Task: estimate the GFN1-xTB (tight binding) result for nevskite (BiSe) (uniaxially strained by +0.75% along [1-100]).
Answer: strain energy Es 0.237 meV/atom and longitudinal stress in uniaxial tension (+) or compression (−) 0.389 GPa

Q: What does PET-MAD-S 1.6 (machine-learned potential) give for TiNiGe (P-62m) (ε_biax = +1.6% in the (10-10) plane, all other strains zero)?
A: The strain energy Es is 7.512 meV/atom and the average in-plane stress (tensile positive) is 5.267 GPa.

Q: What does GFN1-xTB (tight binding) give for BiSe2 (C2/m) (-0.75% biaxial strain in the (001) plane)?
A: The strain energy Es is 1.205 meV/atom and the average in-plane stress (tensile positive) is -1.107 GPa.

Q: What does PET-MAD-S 1.6 (machine-learned potential) give for Ta3WS6 (R3) (uniaxially strained by +1.6% along [11-20])?
A: The strain energy Es is 1.566 meV/atom and the longitudinal stress in uniaxial tension (+) or compression (−) is 1.683 GPa.

Q: What does PET-OMat-S (machine-learned potential) give for Cs2AgBiBr6 (Fm-3m) (ε_biax = +2.4% in the (001) plane)?
A: The strain energy Es is 3.216 meV/atom and the average in-plane stress (tensile positive) is 0.537 GPa.

Task: estimate the PET-MAD-S 1.6 (machine-learned potential) result for ScWMo4 (C2/m) (uniaxially strained by -1% along [001]).
Answer: strain energy Es 1.363 meV/atom and longitudinal stress in uniaxial tension (+) or compression (−) -2.627 GPa

Task: estimate the PBEsol result for cubic Mn3Ga (Fm-3m) (+3% biaxial strain in the (111) plane, other dimensions held).
Answer: strain energy Es 23.53 meV/atom and average in-plane stress (tensile positive) 10.66 GPa

Task: estimate the r2SCAN result for NbVRu3Si2 (R3m) (ε_biax = +3% in the (0001) plane) (remark: doubtful).
Answer: strain energy Es 33.21 meV/atom

Q: What does MACE-MPA-0 (machine-learned potential) give for AcCd2BiO6 (R3) (ε_biax = -1.2% in the (0001) plane)?
A: The strain energy Es is 2.709 meV/atom and the average in-plane stress (tensile positive) is -2.290 GPa.

Q: What does PBEsol give for Ba2AlNbO6 (Fm-3m) (ε_biax = -1% in the (111) plane)?
A: The strain energy Es is 3.324 meV/atom and the average in-plane stress (tensile positive) is -4.031 GPa.

Q: What does PET-OMAD-S (machine-learned potential) give for L12 Pd3Sn (Pm-3m) (-1.5% biaxial strain in the (111) plane)?
A: The strain energy Es is 6.670 meV/atom and the average in-plane stress (tensile positive) is -4.681 GPa.

Q: What does PET-OMat-S (machine-learned potential) give for La4PdPt3Si4 (C2) (ε_biax = +2% in the (001) plane)?
A: The strain energy Es is 6.804 meV/atom and the average in-plane stress (tensile positive) is 2.339 GPa.

Task: estimate the PBEsol result for In6GaBi (P4/mmm) (ε_biax = -1.5% in the (100) plane) (remark: doubtful).
Answer: strain energy Es 1.561 meV/atom

Task: estimate the SCAN result for chalcopyrite CuAlSe2 (I-42d) (uniaxially strained by +0.5% along [001]).
Answer: strain energy Es 0.074 meV/atom and longitudinal stress in uniaxial tension (+) or compression (−) 0.258 GPa

Q: What does PET-OMat-S (machine-learned potential) give for Au5Sn (R32) (ε_biax = +3% in the (0001) plane)?
A: The strain energy Es is 6.766 meV/atom and the average in-plane stress (tensile positive) is 1.694 GPa.

Q: What does SevenNet-l3i5+D3(BJ) (machine-learned potential) give for InGaO3 (Cmc2_1) (ε_biax = +2% in the (010) plane)?
A: The strain energy Es is 7.361 meV/atom and the average in-plane stress (tensile positive) is 4.581 GPa.

Q: What does LDA give for a sheet of Sn2SeTe (both in-plane lattice constants changed by -1.2%)?
A: The strain energy Es is 3.521 meV/atom and the average in-plane stress (tensile positive) is -1.887 N/m.

Q: What does r2SCAN give for RbCdInI4Br2 (C2) (ε_biax = +1.5% in the (001) plane)?
A: The strain energy Es is 1.479 meV/atom and the average in-plane stress (tensile positive) is 0.399 GPa.

Q: What does PET-MAD-S 1.6+D3(BJ) (machine-learned potential) give for monoclinic Y2O3 (ε_biax = +1.5% in the (010) plane)?
A: The strain energy Es is 4.662 meV/atom and the average in-plane stress (tensile positive) is 3.687 GPa.

Q: What does MACE-MPA-0 (machine-learned potential) give for CsB3S5 (P1) (uniaxially strained by -3% along [100])?
A: The strain energy Es is 3.508 meV/atom and the longitudinal stress in uniaxial tension (+) or compression (−) is -1.502 GPa.

Q: What does PBEsol give for Pb2Mg2SSe3 (P4mm) (ε_biax = -1.5% in the (110) plane)?
A: The strain energy Es is 5.486 meV/atom, the average in-plane stress (tensile positive) is -2.414 GPa and the mh* (harmonic average over directions) is 0.403 m_e.

Task: estimate the optPBE-vdW result for In2Ga3As3Sb2 (R3m) (uniaxial ε_[0001] = +1.5%, ε⊥ = 0).
Answer: strain energy Es 1.777 meV/atom and longitudinal stress in uniaxial tension (+) or compression (−) 1.366 GPa

Task: estimate the GFN1-xTB (tight binding) result for InGa2Al3As6 (P3m1) (uniaxially strained by -0.8% along [11-20]).
Answer: strain energy Es -2.344 meV/atom and longitudinal stress in uniaxial tension (+) or compression (−) -0.120 GPa

Task: estimate the r2SCAN result for SnGeSe2 (C2/m) (+2% uniaxial strain along [0001]).
Answer: strain energy Es 1.972 meV/atom and longitudinal stress in uniaxial tension (+) or compression (−) 1.363 GPa

Task: estimate the PET-OMAD-S (machine-learned potential) result for CdHg2S2Se (R3m) (-0.75% biaxial strain in the (0001) plane).
Answer: strain energy Es 0.802 meV/atom and average in-plane stress (tensile positive) -0.654 GPa

Task: estimate the PET-MAD-S 1.6 (machine-learned potential) result for ZrSnS2Se2 (Cm) (ε_biax = -3% in the (010) plane).
Answer: strain energy Es 11.85 meV/atom and average in-plane stress (tensile positive) -2.514 GPa

Q: What does SevenNet-0 (machine-learned potential) give for chalcopyrite CuGaSe2 (ε_biax = +1.6% in the (110) plane)?
A: The strain energy Es is 3.232 meV/atom and the average in-plane stress (tensile positive) is 1.426 GPa.

Task: estimate the PET-MAD-S 1.6+D3(BJ) (machine-learned potential) result for Hf2Pt2S3Se5 (P3m1) (+2% uniaxial strain along [1-100], other dimensions held).
Answer: strain energy Es 3.570 meV/atom and longitudinal stress in uniaxial tension (+) or compression (−) 2.564 GPa

Q: What does rev-vdW-DF2 give for Ac2SiI2 (P-3m1) (-1% biaxial strain in the (0001) plane)?
A: The strain energy Es is 1.539 meV/atom and the average in-plane stress (tensile positive) is -0.605 GPa.

Q: What does PET-OMat-S (machine-learned potential) give for Mn2IrCo2PdGa2 (P-4m2) (ε_biax = +2.4% in the (001) plane)?
A: The strain energy Es is 8.547 meV/atom and the average in-plane stress (tensile positive) is 4.407 GPa.

Q: What does PET-OMAD-S (machine-learned potential) give for Ta2Co (I4/mcm) (uniaxially strained by +1.6% along [001])?
A: The strain energy Es is 2.517 meV/atom and the longitudinal stress in uniaxial tension (+) or compression (−) is 3.322 GPa.

Task: estimate the MACE-MPA-0 (machine-learned potential) result for FeCoNi6 (Cmcm) (+1% biaxial strain in the (010) plane).
Answer: strain energy Es 1.886 meV/atom and average in-plane stress (tensile positive) 2.653 GPa